DFT results

compound, space group, case, method, electron work function [eV]
Y3Ir, Pnma, "(100) surface, 7.2 Å film", DFT-LDA, 2.51
Pt2PdGe4, R-3m, "(11-20) surface, 7.9 Å film", DFT (PBEsol), 4.73